Computed values

C5H4BrNO (Pna21) by r²SCAN+rVV10 => Pugh's ratio B/G 2.37, speed of sound (longitudinal) 3.24 km/s, shear-wave speed cs 1.69 km/s, average acoustic velocity 1.89 km/s, Debye temperature TD 248 K, minimum lattice thermal conductivity κ_min 0.72 W/(m·K)
SrCdGe (Pnma) by r2SCAN (remark: metallic, and in good metals electrons carry most of the heat) => Pugh's ratio B/G 1.61, speed of sound (longitudinal) 3.89 km/s, shear-wave speed cs 2.27 km/s, average acoustic velocity 2.52 km/s, Debye temperature TD 254 K, minimum lattice thermal conductivity κ_min 0.54 W/(m·K)
MgRh6Ge4 (P-6m2) by r2SCAN (remark: metallic, and in good metals electrons carry most of the heat) => Pugh's ratio B/G 2.86, speed of sound (longitudinal) 5.46 km/s, shear-wave speed cs 2.67 km/s, average acoustic velocity 3.00 km/s, Debye temperature TD 361 K, minimum lattice thermal conductivity κ_min 0.99 W/(m·K)
FeF4 (iron(IV) fluoride) (P212121) by r²SCAN+U => Pugh's ratio B/G 1.45, speed of sound (longitudinal) 4.02 km/s, shear-wave speed cs 2.41 km/s, average acoustic velocity 2.67 km/s, Debye temperature TD 344 K, minimum lattice thermal conductivity κ_min 0.92 W/(m·K)
H3OF (Pnma) by r²SCAN+rVV10 => Pugh's ratio B/G 1.73, speed of sound (longitudinal) 4.63 km/s, shear-wave speed cs 2.64 km/s, average acoustic velocity 2.94 km/s, Debye temperature TD 452 K, minimum lattice thermal conductivity κ_min 1.5 W/(m·K)
InMo6S8 (R-3) by r2SCAN (remark: metallic, and in good metals electrons carry most of the heat) => Pugh's ratio B/G 3.57, speed of sound (longitudinal) 4.16 km/s, shear-wave speed cs 1.88 km/s, average acoustic velocity 2.12 km/s, Debye temperature TD 238 K, minimum lattice thermal conductivity κ_min 0.63 W/(m·K)
Fe4VTi5 (P4/mmm) by r2SCAN (remark: metallic, and in good metals electrons carry most of the heat) => Pugh's ratio B/G 1.80, speed of sound (longitudinal) 6.93 km/s, shear-wave speed cs 3.92 km/s, average acoustic velocity 4.36 km/s, Debye temperature TD 548 K, minimum lattice thermal conductivity κ_min 1.5 W/(m·K)
NaSi3BO8 (P-1) by r2SCAN => Pugh's ratio B/G 1.51, speed of sound (longitudinal) 7.20 km/s, shear-wave speed cs 4.27 km/s, average acoustic velocity 4.72 km/s, Debye temperature TD 627 K, minimum lattice thermal conductivity κ_min 1.7 W/(m·K)
TlK2RbBr4 (P2/m) by r²SCAN+rVV10 => Pugh's ratio B/G 2.25, speed of sound (longitudinal) 2.72 km/s, shear-wave speed cs 1.44 km/s, average acoustic velocity 1.61 km/s, Debye temperature TD 144 K, minimum lattice thermal conductivity κ_min 0.28 W/(m·K)
AlNbHf2 (P4/mmm) by r2SCAN (remark: metallic, and in good metals electrons carry most of the heat) => Pugh's ratio B/G 2.59, speed of sound (longitudinal) 4.24 km/s, shear-wave speed cs 2.14 km/s, average acoustic velocity 2.40 km/s, Debye temperature TD 265 K, minimum lattice thermal conductivity κ_min 0.65 W/(m·K)
Pb5S2I6 (C2/m) by r²SCAN+rVV10 => Pugh's ratio B/G 1.92, speed of sound (longitudinal) 2.36 km/s, shear-wave speed cs 1.31 km/s, average acoustic velocity 1.46 km/s, Debye temperature TD 132 K, minimum lattice thermal conductivity κ_min 0.26 W/(m·K)
AuNi2Mn (P4/mmm) by r2SCAN (remark: metallic, and in good metals electrons carry most of the heat) => Pugh's ratio B/G 2.09, speed of sound (longitudinal) 4.87 km/s, shear-wave speed cs 2.63 km/s, average acoustic velocity 2.94 km/s, Debye temperature TD 371 K, minimum lattice thermal conductivity κ_min 1.0 W/(m·K)
ScZrNi4In2 (P-6m2) by r2SCAN (remark: metallic, and in good metals electrons carry most of the heat) => Pugh's ratio B/G 2.75, speed of sound (longitudinal) 5.05 km/s, shear-wave speed cs 2.50 km/s, average acoustic velocity 2.81 km/s, Debye temperature TD 332 K, minimum lattice thermal conductivity κ_min 0.89 W/(m·K)
SnPd6Mg5 (Cmmm) by r2SCAN (remark: metallic, and in good metals electrons carry most of the heat) => Pugh's ratio B/G 3.67, speed of sound (longitudinal) 4.46 km/s, shear-wave speed cs 1.99 km/s, average acoustic velocity 2.25 km/s, Debye temperature TD 265 K, minimum lattice thermal conductivity κ_min 0.74 W/(m·K)
MgCa2Li4Si2N6 (C2/m) by r2SCAN => Pugh's ratio B/G 1.21, speed of sound (longitudinal) 9.00 km/s, shear-wave speed cs 5.65 km/s, average acoustic velocity 6.22 km/s, Debye temperature TD 841 K, minimum lattice thermal conductivity κ_min 2.3 W/(m·K)
AuNiO2 (R-3m) by r²SCAN+U (remark: metallic, and in good metals electrons carry most of the heat) => Pugh's ratio B/G 3.38, speed of sound (longitudinal) 4.79 km/s, shear-wave speed cs 2.21 km/s, average acoustic velocity 2.49 km/s, Debye temperature TD 328 K, minimum lattice thermal conductivity κ_min 1.0 W/(m·K)
Pb3La5Sb (P63/mcm) by r2SCAN (remark: metallic, and in good metals electrons carry most of the heat) => Pugh's ratio B/G 1.81, speed of sound (longitudinal) 3.06 km/s, shear-wave speed cs 1.72 km/s, average acoustic velocity 1.92 km/s, Debye temperature TD 176 K, minimum lattice thermal conductivity κ_min 0.34 W/(m·K)
ScOF (P21/c) by r2SCAN => Pugh's ratio B/G 2.11, speed of sound (longitudinal) 5.52 km/s, shear-wave speed cs 2.98 km/s, average acoustic velocity 3.32 km/s, Debye temperature TD 428 K, minimum lattice thermal conductivity κ_min 1.2 W/(m·K)
Al3IrLa2 (P63/mmc) by r2SCAN (remark: metallic, and in good metals electrons carry most of the heat) => Pugh's ratio B/G 2.22, speed of sound (longitudinal) 4.23 km/s, shear-wave speed cs 2.25 km/s, average acoustic velocity 2.51 km/s, Debye temperature TD 270 K, minimum lattice thermal conductivity κ_min 0.63 W/(m·K)
MgS2O7 (magnesium disulfate) (P-1) by r2SCAN => Pugh's ratio B/G 1.73, speed of sound (longitudinal) 5.18 km/s, shear-wave speed cs 2.96 km/s, average acoustic velocity 3.29 km/s, Debye temperature TD 412 K, minimum lattice thermal conductivity κ_min 1.1 W/(m·K)
ZnBa2As2 (Ibam) by r²SCAN+rVV10 => Pugh's ratio B/G 1.95, speed of sound (longitudinal) 3.67 km/s, shear-wave speed cs 2.03 km/s, average acoustic velocity 2.26 km/s, Debye temperature TD 216 K, minimum lattice thermal conductivity κ_min 0.44 W/(m·K)
PtZrHf (P4/mmm) by r2SCAN (remark: metallic, and in good metals electrons carry most of the heat) => Pugh's ratio B/G 2.41, speed of sound (longitudinal) 4.26 km/s, shear-wave speed cs 2.20 km/s, average acoustic velocity 2.46 km/s, Debye temperature TD 272 K, minimum lattice thermal conductivity κ_min 0.66 W/(m·K)
CrAl2InSe6 (C2/c) by r2SCAN => Pugh's ratio B/G 2.04, speed of sound (longitudinal) 4.62 km/s, shear-wave speed cs 2.52 km/s, average acoustic velocity 2.81 km/s, Debye temperature TD 291 K, minimum lattice thermal conductivity κ_min 0.65 W/(m·K)
rhombohedral GST427 by r²SCAN+rVV10 => Pugh's ratio B/G 1.37, speed of sound (longitudinal) 3.52 km/s, shear-wave speed cs 2.14 km/s, average acoustic velocity 2.37 km/s, Debye temperature TD 230 K, minimum lattice thermal conductivity κ_min 0.46 W/(m·K)